Calculated properties

Compound  Symmetry  Functional  Result
LaYZn2As2O2  P4mm  r2SCAN  root-mean-square displacement of La along one axis at 298 K 0.078 Å; root-mean-square displacement of Y along one axis at 298 K 0.081 Å; root-mean-square displacement of Zn along one axis at 298 K 0.108 Å; root-mean-square displacement of As along one axis at 298 K 0.093 Å; root-mean-square displacement of O along one axis at 298 K 0.084 Å
Sc4Zr3O12  P-1  r2SCAN  root-mean-square displacement of Sc along one axis at 298 K 0.071 Å; root-mean-square displacement of Zr along one axis at 298 K 0.063 Å; root-mean-square displacement of O along one axis at 298 K 0.080 Å
monoclinic MgCuLaSe3  P2_1/m, No. 11  r2SCAN  root-mean-square displacement of La along one axis at 298 K 0.092 Å; root-mean-square displacement of Cu along one axis at 298 K 0.118 Å; root-mean-square displacement of Mg along one axis at 298 K 0.113 Å; root-mean-square displacement of Se along one axis at 298 K 0.095 Å
Na3YBr6  P21/c  r²SCAN+rVV10  root-mean-square displacement of Na along one axis at 298 K 0.204 Å; root-mean-square displacement of Y along one axis at 298 K 0.131 Å; root-mean-square displacement of Br along one axis at 298 K 0.169 Å
TlSrPS4  Pnma  r²SCAN+rVV10  root-mean-square displacement of Tl along one axis at 298 K 0.176 Å; root-mean-square displacement of Sr along one axis at 298 K 0.138 Å; root-mean-square displacement of P along one axis at 298 K 0.118 Å; root-mean-square displacement of S along one axis at 298 K 0.141 Å
SrMgCo(PO4)2  P-1  r²SCAN+U  root-mean-square displacement of Sr along one axis at 298 K 0.092 Å; root-mean-square displacement of Mg along one axis at 298 K 0.110 Å; root-mean-square displacement of Co along one axis at 298 K 0.083 Å; root-mean-square displacement of P along one axis at 298 K 0.077 Å; root-mean-square displacement of O along one axis at 298 K 0.098 Å
CsMnF4·2H2O  C2/c  r²SCAN+U  root-mean-square displacement of Cs along one axis at 298 K 0.165 Å; root-mean-square displacement of Mn along one axis at 298 K 0.129 Å; root-mean-square displacement of O along one axis at 298 K 0.168 Å; root-mean-square displacement of H along one axis at 298 K 0.192 Å; root-mean-square displacement of F along one axis at 298 K 0.166 Å
rhombohedral GaF3  -  r2SCAN  root-mean-square displacement of Ga along one axis at 298 K 0.070 Å; root-mean-square displacement of F along one axis at 298 K 0.097 Å
delafossite ScCuO2  R-3m, No. 166  r2SCAN  root-mean-square displacement of Cu along one axis at 298 K 0.120 Å; root-mean-square displacement of Sc along one axis at 298 K 0.075 Å; root-mean-square displacement of O along one axis at 298 K 0.077 Å
orthorhombic BaB4Se7  Pmn2_1, No. 31  r2SCAN  root-mean-square displacement of Ba along one axis at 298 K 0.112 Å; root-mean-square displacement of B along one axis at 298 K 0.084 Å; root-mean-square displacement of Se along one axis at 298 K 0.082 Å
cubic K2PbNiN6O12  Fm-3, No. 202  r²SCAN+U  root-mean-square displacement of K along one axis at 298 K 0.194 Å; root-mean-square displacement of Pb along one axis at 298 K 0.103 Å; root-mean-square displacement of Ni along one axis at 298 K 0.094 Å; root-mean-square displacement of N along one axis at 298 K 0.117 Å; root-mean-square displacement of O along one axis at 298 K 0.154 Å
Ba2Sc2(B2O5)(BO3)2  C2/c  r2SCAN  root-mean-square displacement of Ba along one axis at 298 K 0.099 Å; root-mean-square displacement of Sc along one axis at 298 K 0.078 Å; root-mean-square displacement of B along one axis at 298 K 0.081 Å; root-mean-square displacement of O along one axis at 298 K 0.105 Å